formula  case  method  remark  result
clean InP(001) with the (2×4) mixed-dimer reconstruction  reaction Si2H6(g) → SiH3* + SiH3* (dissociative adsorption; SiH3 goes to the P atom and SiH3 to the In atom) at the two atoms of one dimer (bare In and bare P), A = 2.77 nm² per surface cell  rev-vdW-DF2//r²SCAN+rVV10  not checked against measurements  reaction energy for the lowest-energy site found, from separated reactants to product -1.01 eV
HCl(ads) → Cl(ads) + H(ads) on Ir(111) with 7.8 Cl atoms per nm² preadsorbed  in-plane cell area 1.03 nm²  r²SCAN+rVV10//rev-vdW-DF2  not checked against measurements; the search may have missed a lower arrangement of the layer  reaction energy E_rxn, non-interacting separate adsorbates -0.04 eV
compacted amorphous SiO2  reaction Si-O + HCl → Si-Cl + H-O of one molecule with one Si-O bond, attack at the Si of one SiO4 unit, 1.62 Å bond taken as typical, leaving O shared by 2 Si with a bridging angle of 137°  r²SCAN+rVV10  this method missed its lab check on reaction energies; the glass is a bond-switching model  ΔE_r with respect to the isolated gas molecule and the empty glass host (exothermic if < 0) 1.91 eV
Si(100)-(2×1) passivated with one F per dimer atom (two per dimer)  etch step (*Ge)(*Si)(*SiF)SiF + F(g) → (*Si)(*SiF)SiF2 + *Ge• (F• breaking the Si-Ge back bond, from the Si side; Ge in place of one of the site's Si neighbours), surface area of 1.18 nm² per cell  r²SCAN+rVV10  not checked against measurements; its electronic state is in doubt  reaction energy from the separated reactants to the product -3.87 eV
elementary step CNH2* → NH2* + C* on RuAl(110) with mixed Al/Ru termination  -  RPBE//rev-vdW-DF2  not checked against measurements  reaction energy E_rxn, non-interacting separate adsorbates 0.19 eV
otherwise clean AlSb(110) surface  reaction CH3* + H* → CH4(g) (recombinative desorption) at two top atoms that face each other across a trough (Al-CH3 and Sb-H), A = 1.61 nm² per surface cell  RPBE//r²SCAN+rVV10  not checked against measurements  reaction energy ΔE_r to the isolated products -0.93 eV; E_rxn, adsorbed final state, no desorption -0.80 eV; desorption energy of the gaseous product -0.13 eV
cleavage of chlorine from surface-bound AlClI2, with AlI2 and Cl both staying adsorbed, on NiAl(100) terminated by aluminum  -  rev-vdW-DF2  this method puts whole depositions too far uphill; an adsorbate has partly split  reaction energy E_rxn, non-interacting separate adsorbates -0.13 eV
reaction Al(CH3CH(CH2)CH3)(dmap)* → Al(CH3CH(CH2)CH3)* + dmap* on Al/Cu-terminated θ-CuAl2(101)  dmap: 1-dimethylamino-2-propoxide  RPBE//rev-vdW-DF2  this method puts whole depositions too far uphill  reaction energy E_rxn, non-interacting separate adsorbates 0.36 eV
the reaction N2H4* → NH2NH* + H* on Ru(0001) precovered with 3.1 Me-amd per nm²  1.59 nm² cell, Me-amd: N,N'-dimethylacetamidinate  RPBE//rev-vdW-DF2  not checked against measurements  reaction energy E_rxn, non-interacting separate adsorbates -0.64 eV
O-covered Re(0001) (3.8 O atoms per nm² on the terrace)  etch step *ReO2 + *O → ReO3(g) (the Re is an adatom, and takes O from the terrace), surface area of 1.05 nm² per cell  rev-vdW-DF2//r²SCAN+rVV10  not checked against measurements; the open-shell product is less sure  E_rxn to the isolated products 4.91 eV; product desorption energy 4.28 eV; ΔE_des of the volatile product from its most stable adsorbed configuration located 4.45 eV
c-[C(O)CH2CH2CHCHCH2CH2CH]* + O* → c-[C(O)CH2CH2CCHCH2CH2CH]* + OH* on Pt(111)  -  optB88-vdW//rev-vdW-DF2  not checked against measurements  reaction energy E_rxn, non-interacting separate adsorbates 0.06 eV
the reaction CHNH2* → CNH2* + H* on Al/Cu-terminated η2-CuAl(001) (axes b < c < a)  -  r²SCAN+rVV10//rev-vdW-DF2  not checked against measurements  reaction energy E_rxn, non-interacting separate adsorbates 0.98 eV
the reaction SiH2F* → SiHF* + H* on Co/Si-terminated CoSi2(110)  -  rev-vdW-DF2  not checked against measurements  reaction energy E_rxn, non-interacting separate adsorbates 0.09 eV
surface reaction CH2CN_ads → CHCN_ads + H_ads on HfN(100), Hf/N termination  -  RPBE//rev-vdW-DF2  not checked against measurements  reaction energy E_rxn, non-interacting separate adsorbates 0.05 eV
amorphous phase of CaMgSi2O6  reaction Si-O + NH3 → Si-NH2 + H-O of one molecule with one Si-O bond, lowest among the bonds of this kind examined  r²SCAN+rVV10  this method missed its lab check on reaction energies; a learned potential made the glass; the search is unsure in glasses with a metal  ΔE_r with respect to the isolated gas molecule and the empty glass host (exothermic if < 0) -0.12 eV
amorphous hydrogenated silicon-rich nitride (SiN:H) with 13 atomic percent hydrogen (simulation cell Si52N56H16)  reaction Si-H + HCl → Si-Cl + H2 of one molecule with one Si-H bond, at one 1.48 Å Si–H bond selected for a low transition-state energy, attacked Si coordinated by 1 H and 3 N, leaving H by 1 Si  PBE0-D3(BJ) on r²SCAN+rVV10 geometries  the same calculation in r2SCAN+rVV10 missed its lab check on reaction energies; the glass is a bond-switching model  reaction energy E_rxn (w.r.t. the isolated molecule and bare glass, by-product outgassed, negative if downhill) -0.81 eV
low-k organosilicate glass (SiCOH) with a 1:3 CH3:Si ratio (Si30C10O55H30 supercell)  reaction Si-CH3 + H2S → Si-SH + CH4 of one molecule with one Si-CH3 bond, scission of a representative 1.84 Å bond, with 3 O and 1 C around the attacked silicon and 3 H and 1 Si around the leaving carbon, whose other bonds lie 110°, 111° and 111° from it  rev-vdW-DF2 on r²SCAN+rVV10 geometries  the same calculation in r2SCAN+rVV10 missed its lab check on reaction energies; the glass is a bond-switching model  reaction energy E_rxn (w.r.t. the isolated molecule and bare glass, by-product outgassed, negative if downhill) -0.57 eV
otherwise Cl-covered Si(001)-2×1  reaction SnCl2(g) → SnCl2* (addition to dangling bonds; the Sn atom bridges the two sites) at the two atoms of one dimer (bare Ge and bare Ge), 2.36 nm² cell  rev-vdW-DF2//r²SCAN+rVV10  not checked against measurements  reaction energy relative to the separated reactants -0.75 eV
(0001)-oriented β-Si3N4 capped with F and NH at respective areal densities of 6.0 and 6.0 per nm²  etch step (*N)2SiF2 + HF(g) + HF(g) → (*N)SiF3 + *NH + HF(g) (HF breaking the Si-N back bond, with a second HF as the proton's relay; once the site has reacted with 1 HF; the site also has a dative bond to *NH2), simulation cell of 1.50 nm²  RPBE//r²SCAN+rVV10  not checked against measurements; other bonds change too  energy of the separated products relative to the separated reactants -1.68 eV; reaction energy from separated reactants to separated products at the most favorable site found -1.56 eV; ΔE (separated reactants → adsorbed products) -1.61 eV; desorption energy of the gas-phase product -0.07 eV
formation of cyclo[CH2CH2CH2CHCH]* and H* from cyclo[CH2CH2CH2CH2CH]* on the Rh(100) facet  -  rev-vdW-DF2  not checked against measurements  reaction energy E_rxn, non-interacting separate adsorbates -0.51 eV
bare TiN(100)  etch step *NH2 + *NH → *N + NH3(g) (NH3 forming from NH2 and a neighbouring NH; once the site has reacted with 3 HF), 1.16 nm² cell  rev-vdW-DF2//r²SCAN+rVV10  not checked against measurements; other bonds change too; the initial surface may have a lower form; the reference surface relaxed to a lower form  reaction energy to the separated products, at the best site found 0.45 eV
loss of one H atom from adsorbed HCOOH to the Mo(321) surface, leaving COOH* and H*, at a fluorine precoverage of 10.8 atoms per nm²  in-plane cell area 1.11 nm²  RPBE//rev-vdW-DF2  not checked against measurements; the layer rearranges into a higher form than its reference, and a lower one may exist  reaction energy E_rxn, non-interacting separate adsorbates 0.28 eV
Si3H8* → SiH3SiHSiH3* + H* on Si-terminated NbSi2(10-12) with 13.7 Si/nm² preadsorbed  in-plane cell area 1.53 nm²  RPBE//rev-vdW-DF2  not checked against measurements; the layer has a lower arrangement that the search missed  reaction energy E_rxn, non-interacting separate adsorbates -0.97 eV
reaction ZrCpCl3* + SiI3* → ZrCpCl2* + SiClI3* on Si-terminated ZrSi2(021) (axes c < a < b)  -  r²SCAN+rVV10//rev-vdW-DF2  this method puts whole depositions too far uphill  reaction energy E_rxn, non-interacting separate adsorbates 0.74 eV
Ta(NH3)F5* → Ta(NH2)(HF)F4* on the N-terminated ε-TaN(10-11) surface  -  rev-vdW-DF2  this method puts whole depositions too far uphill  reaction energy E_rxn, non-interacting separate adsorbates 0.95 eV
amorphous phase of WO3  reaction W-O + HCl → W-Cl + H-O of one molecule with one W-O bond, average of 3 typical bonds  PBE0-D3(BJ) on r²SCAN+rVV10 geometries  the same calculation in r2SCAN+rVV10 missed its lab check on reaction energies; a learned potential made the glass; its cells are open ones, with large voids; the search is unsure in glasses with a metal; at some sites the attacked bond doesn't fully break  ΔE_r with respect to the isolated gas molecule and the empty glass host (exothermic if < 0) 0.03 eV
I-covered Ni(111) (1.2 I atoms per nm² on the terrace)  etch step *Ni + *I → NiI(g) (the Ni is an adatom, and takes I from the terrace), surface area of 0.83 nm² per cell  RPBE//r²SCAN+rVV10  not checked against measurements  energy of reaction to the adsorbed products, desorption energy not included -0.01 eV; ΔE_reaction (product adsorbed, most stable form found) -0.12 eV
CH3–H bond-breaking step CH4* → CH3* + H* on Al-terminated D023-ZrAl3(110)  -  rev-vdW-DF2  not checked against measurements  reaction energy E_rxn, non-interacting separate adsorbates 0.12 eV
reaction Mo(N(CH3)2)2* → Mo(N(CH3)2)* + N(CH3)2* on Si-terminated Mo5Si3(110)  -  RPBE//rev-vdW-DF2  this method puts whole depositions too far uphill  reaction energy E_rxn, non-interacting separate adsorbates -0.73 eV
amorphous phase of LaAlO3  reaction La-O + HCl → La-Cl + H-O of one molecule with one La-O bond, for cleavage of one typical La–O bond of length 2.67 Å, La center bound to 7 O, departing O bound to 1 Al and 3 La, angles at O of 100°, 102° and 103° to the bond  r²SCAN+rVV10  this method missed its lab check on reaction energies; a learned potential made the glass; other bonds change too; the search is unsure in glasses with a metal; the molecule falls apart with no barrier; includes a lasting rearrangement of the glass  ΔE_r with respect to the isolated gas molecule and the empty glass host (exothermic if < 0) 0.52 eV
reaction TiCpCl2* → TiCpCl* + Cl* on Si/Ti-terminated C54-TiSi2(131) (axes a < b < c)  -  optB88-vdW//rev-vdW-DF2  this method puts whole depositions too far uphill  reaction energy E_rxn, non-interacting separate adsorbates -0.22 eV
the reaction MoH(Cp)* → Mo(Cp)* + H* on Mo/Si-terminated tetragonal MoSi2(110)  -  RPBE//rev-vdW-DF2  this method puts whole depositions too far uphill  reaction energy E_rxn, non-interacting separate adsorbates 0.62 eV